Formula  Symmetry  Theory  Remark  Result
cubic Ca2PdAs  Fm-3m  r2SCAN meta-GGA  -  volume per atom 22.1 A^3/atom
Sc3AlO  Pm-3m  linear response in r2SCAN  -  electron-phonon mass enhancement parameter λ 0.41
LaNi2Pt3  P6/mmm  r2SCAN meta-GGA  the magnetic order is undecided  total magnetic moment per atom 0.00 μ_B/atom
tetragonal LaOCl  P4/nmm  HSE06 hybrid DFT  -  calculated bandgap 5.62 eV